MgFe2O5 (Cmcm) / r²SCAN+U / hole eff. mass (a direction): 0.89 m₀ / mh* along c: 1.9 m₀ / effective mass of holes in the b direction: 5.0 m₀
C3H10Cl5Hg2N (P-1) / r²SCAN+rVV10 / hole mass 11° off [111]: 4.0 m₀ / hole effective mass mh* at 22° from [100]: 5.9 m₀ / hole mass 10° off [1−11]: 15 m₀
S4Tl3U (Cmmm) / r²SCAN+rVV10 / mh* along c: 0.48 m₀ / hole eff. mass (a direction): 0.65 m₀ / effective mass of holes in the b direction: 36 m₀
In3SCl7 (P3m1) / r²SCAN+rVV10 / effective mass of holes in the a–b plane: 35 m₀ / mh* along c: 2.5 m₀
KRbS2SeSi (C2/m) / r²SCAN+rVV10 / hole effective mass at 3° from the c* axis: 1.4 m₀ / effective mass of holes in the b direction: 1.5 m₀ / hole effective mass mh* at 3° from [100]: 4.0 m₀
Br4K2Sn (P21212) / r²SCAN+rVV10 / effective mass of holes in the b direction: 0.66 m₀ / hole eff. mass (a direction): 2.3 m₀ / mh* along c: 2.6 m₀
BaIrMgO6 (P312) / DFT-r2SCAN / effective mass of holes in the a–b plane: 3.2 m₀ / mh* along c: 4.5 m₀
La3Ga3Al2SnO14 (P321) / DFT-r2SCAN / effective mass of holes in the a–b plane: 4.0 m₀ / mh* along c: 7.8 m₀
AgF8Na2Pb (Cmmm) / DFT-r2SCAN / hole eff. mass (a direction): 16 m₀
KCm2NbO6 (C2/m) / DFT-r2SCAN / effective mass of holes in the b direction: 1.7 m₀
KO8RuS2 (C2/m) / DFT-r2SCAN / hole eff. mass (a direction): 5.3 m₀ / effective mass of holes in the b direction: 7.5 m₀
Ag2NpRb2S4 (C2/m) / r²SCAN+rVV10 / effective mass of holes in the b direction: 0.55 m₀ / hole eff. mass (a direction): 2.7 m₀